Computed values

Cr4Ga [I4/m] / hybrid DFT (HSE06) (remark: doubtful: it includes the strain energy of another functional's geometry) / formation energy from the elements 0.81 eV per atom
FeIr₂W [No. 139] / DFT (r2SCAN) / calculated band-gap energy 0.00 eV
VMoF6 [P4/mmm] / DFT (r2SCAN) (remark: doubtful: two programs disagree under PBEsol) / total magnetic moment per atom 0.62 Bohr magnetons per atom
WCr, (001) film, about 12 Å thick / DFT-PBEsol / calculated band-gap energy 0.00 eV